DFT results

monoclinic ZrO2, Au substitutional on Zr, charge 0, spin 1/2, about C1 symmetry, nucleus: Zr with 7 O at 2.05 to 2.29 Å, 2.12 Å from the atom with the most spin by PBEsol on HSE06 geometries (remark: this charge is never the stable one; the isotropic part lacks core polarization) -> anisotropic component (A∥ − A_iso)/2 of the ⁹¹Zr hyperfine tensor 0.45 MHz
ordered Hf0.5Zr0.5O2 (space group Pc, monoclinic), Mn substitutional on Hf, polar orthorhombic phase, Hf and Zr in alternate (001) planes, charge -1, spin 2, about C1 symmetry, nucleus: Zr with 7 O at 2.04 to 2.25 Å, 3.37 Å from the atom with the most spin by r2SCAN on HSE06 geometries (remark: hardly checked against measurements for such a metal; the isotropic part lacks core polarization; in a test radical the isotropic part was over 25% off the all-electron value) -> anisotropic component (A∥ − A_iso)/2 of the ⁹¹Zr hyperfine tensor -0.28 MHz